According to sX-LDA, a La2LuScO6(11-20) slab (space group P3m1) (t_film = 3.7 Å) has a valence band maximum below the vacuum level of 5.06 eV.

At the HSE12s level, a LaZrSbO6(11-20) slab (space group P312) (t_film = 10.8 Å) shows a valence band maximum below the vacuum level of 8.08 eV.

According to r2SCAN, a Cd4HgSeTe4(010) slab (space group Cm) (t_film = 9.1 Å) has a valence band maximum below the vacuum level of 5.54 eV.

According to LDA, an YBiO4(001) slab (space group P2/c) (t_film = 8.2 Å) has a valence band maximum below the vacuum level of 7.53 eV.